Simulation summary

Formula & Space group & Functional & Remark & Result \\
\hline
SrCuV$_{2}$F$_{11}$ & I4/m, tetragonal & PBE+U & - & formation energy -2.94 eV/atom \\
ScAlSb$_{2}$ & P6$_{3}$mc, hexagonal & rev-vdW-DF2 & - & mean density of states in a window of roughly ±0.2 eV centred on E$_{F}$ 0.200 states/eV per atom \\
MnFe$_{2}$PdPt$_{2}$ & P4mm, tetragonal & r²SCAN & not the ground state & volume 14.2 Å^3/atom \\
TiMo$_{3}$ & Fm$\bar{3}$m, cubic & PET-OMat-S (machine-learned potential) & - & G$_{VRH}$ 57.10 GPa; Hill-averaged Young's modulus 157.3 GPa; C11 324.4 GPa; C12 158.9 GPa; C44 44.37 GPa; Voigt-Reuss-Hill Poisson ratio ν$_{VRH}$ 0.378 \\